Computed values

Within r²SCAN, the V_Ta⁰ defect in TaMoN₂ in P6₃/mmc (32-atom supercell) is found to have a mean outward shift of the defect site's first shell of neighbours of 0.053 Å and a largest shift of a host atom of 0.203 Å.
Within HSE03, a (11-20)-oriented ordered ZnS₀.₅Te₀.₅ surface in P3m1 (4.0-Å-thick slab) is found to have an electron affinity of 2.64 eV.
a (11-20)-oriented 4H-ZnS surface (7.6-Å-thick slab) was studied in LDA (remark: doubtful: it includes the strain energy of another functional's geometry), where its surface energy equals 0.62 J/m2.
Within GGA-PBE, a (010)-oriented HfSnO₄ surface in Cmmm (3.4-Å-thick slab) is found to have a mean distance to the nearest neighbour of 2.055 Å, a distance between the film's outermost nuclei of 2.603 Å and a shortest distance between two atoms of 2.038 Å.
ordered Hf₀.₇₅Ti₀.₂₅Te₂ in P2/m was studied in PBE+D3(BJ), where its formation energy equals -0.79 eV/atom.
ScBiO2S in Cmcm was studied in r²SCAN, where its electron effective mass equals 0.57 m_e.
Within r²SCAN, a (100)-oriented film of NbWSi₄ (film thickness ca. 8 Å, Miller indices {001} in the underlying tetragonal lattice, As substitution at the outermost Si positions) is found to have a density of states within about 0.2 eV of the Fermi level of 0.464 states/eV per atom.
Within MEAM (force field), FeCo4 in C2/m (remark: without LO-TO splitting) is found to have a highest zone-center phonon of 299 cm-1.